compound	case	functional	remark	Bader charge on Ru in the ground state [e]	Bader atomic charge q(Ru) in the core-hole final state, hole charge counted [e]
Ru(0001), with a quarter layer of O in hcp hollows (2×2)	surface Ru atom (bonded to 9 Ru, and to O and C of the adsorbate; 1.2 Å below the adsorbate-free surface's top heavy atom; one of 2 alike) beside the adsorbed product of the step Ru(dmbd)(CO)3 → C9H9O3Ru* + H* (Ru(dmbd)(CO)3 dissociates at a C-H bond of one of the diene's methyls; dmbd = 2,3-dimethylbutadiene), coverage 0.99 per nm²	r2SCAN on r2SCAN+rVV10 geometries	the product may have lower forms	0.19	-0.13
bare RuAl (110) substrate	surface Ru atom (bonded to 6 Al and 4 Ru, and to Si and Cl of the adsorbate; 0.2 Å above the adsorbate-free surface's top heavy atom; one of 2 alike) beside reacted SiMe2Cl2 (split into C2H6Si (on Ru) and 2 × Cl (on Al and Ru)), 1.00 nm⁻² coverage	r2SCAN on r2SCAN+rVV10 geometries	other products may be lower	-1.59	-1.46